First-principles data

[r²SCAN+rVV10 with HSE06 band edges] AuSeO3Cl (space group P-1, triclinic), Li in an interstitial position, Δμ from equilibrium with the host's decomposition products (remark: further charges may be stable): formation energy at the VBM for charge state +1 = -0.94 eV
[DD-RSH-CAM] kesterite ZnAg2GeS4 (space group I-4, tetragonal), vacant Ag site, Wyckoff position 2c at (0, 0.5, 0.25) (remark: further charges may be stable): (-1/+1) thermodynamic transition level above the valence band edge = 0.37 eV, (-1/+1) thermodynamic transition level below the conduction band edge = 2.31 eV
[r²SCAN] hexagonal GaN, O-vacancy pair (O_N–Va_Ga): (0/+1) thermodynamic transition level above the valence band edge = 0.23 eV, (-1/0) thermodynamic transition level above the valence band edge = 0.99 eV, (-2/-1) thermodynamic transition level above the valence band edge = 1.36 eV
[r²SCAN+rVV10 with HSE06 band edges] ordered Hg0.5Zn0.5Se (space group Pna2_1, orthorhombic): p-type doping limit above the VBM = -0.33 eV, n-type Fermi-level limit below the conduction band edge = -0.31 eV
[r²SCAN] Cu2BaO2(0 0 1) slab (space group I4_1/amd, tetragonal), a half layer of Ba termination above O: displacement of surface barium atoms away from the middle of the slab = 0.11 Å
[r²SCAN+U] MnBiGeO5(1 1 0) slab (space group C2/c, monoclinic), O termination above GeO: displacement of surface oxygen atoms away from the middle of the slab = -0.75 Å
[r²SCAN] Cu3Ag4F10(0 0 1) slab (space group I4/mmm, tetragonal), CuF2 termination above Ag: electron work function = 6.0 eV
[HSE06] vacancy-ordered double perovskite PdRb2Br6(1 1 0) slab, 2 Br termination above Rb2PdBr2, from the bulk band edges: EA = 6.0 eV
[r²SCAN with HSE06 band edges] NbBaSbO6 (space group P-31c, trigonal), vacant Ba site (remark: further charges may be stable): photoluminescence linewidth at 300 K for recombination of a conduction-band electron with the defect in charge state -1 = 0.77 eV
[PBE0] β-Ga2O3, Be-vacancy pair (Be_Ga–Va_O): (-1/+1) thermodynamic transition level above the valence band edge = 3.95 eV
[r²SCAN with HSE06 band edges] TiCuNaS3 (space group Pnma, orthorhombic), Mg atom occupying a Cu lattice site: (0/+1) thermodynamic transition level above the valence band edge = 0.83 eV, (0/+1) thermodynamic transition level below the conduction band edge = 0.13 eV
[r²SCAN+rVV10] Ag2SiTe3(0 0 1) slab (space group P2_1/c, monoclinic), Ag termination above Te: displacement of surface silver atoms away from the middle of the slab = -0.97 Å
[r²SCAN+rVV10] BaAs3 (space group C2/m), (110) surface, ending in As over Ba: electron work function = 3.5 eV
[r²SCAN+rVV10 with HSE06 band edges] ordered GeTe0.5Se0.5 (space group Pm, monoclinic), vacant Te site, in the growth regime where the defect forms most readily (remark: further charges may be stable): formation energy ΔE_f with the Fermi level at the center of the bandgap = 1.87 eV
[r²SCAN] Fe3Sc2Si(10-10) slab (space group P6_3/mmc, hexagonal), Sc2Fe termination above 2 Fe: γ_surf = 2.0 J m-2
[r²SCAN with HSE06 band edges] Ho3TbS6 (space group P2_1/m, monoclinic), H in an interstitial position (remark: 4f levels left out): (-1/+1) thermodynamic transition level above the valence band edge = 1.53 eV, (-1/+1) thermodynamic transition level below the conduction band edge = 0.36 eV
[r²SCAN with HSE06 band edges] beta-HfMo2O8 (space group C2/c): p-type doping limit above the VBM = 1.90 eV
[r²SCAN] ordered Ta0.75Nb0.25C(0 1 0) slab (space group Cmmm, orthorhombic), TaNbC2 termination above Ta2C2: electron work function = 3.5 eV
[r²SCAN+U] VMnLiF6(1 1 0) slab (space group P4_2nm, tetragonal), F termination above 2 F: displacement of surface fluorine atoms away from the middle of the slab = -0.10 Å
[HSE06] TaSe2 (space group Fmm2, orthorhombic): calculated electronic band gap of a single layer = 0.66 eV
[r²SCAN+rVV10 with HSE06 band edges] 2H-WSe2 (space group P63/mmc), interstitial Ni, in the growth that favours it most (remark: further charges may be stable): formation energy at the VBM for charge state +2 = 1.39 eV, formation energy at the VBM for charge state +1 = 0.95 eV, formation energy at the VBM for charge state 0 = 1.11 eV
[r²SCAN] NbLa3O7(0 1 0) slab (space group Pnma, orthorhombic), La termination above 2 O, from the bulk band edges: ionization energy = 3.3 eV
[r²SCAN] V5Ge(0 0 1) slab (space group Cmmm, orthorhombic), 3 V termination above V2Ge: electron work function = 4.2 eV
[r²SCAN+U] Fe10O11(1 0 0) slab (space group P-1, triclinic), O termination above Fe and FeO: displacement of surface oxygen atoms away from the middle of the slab = -0.09 Å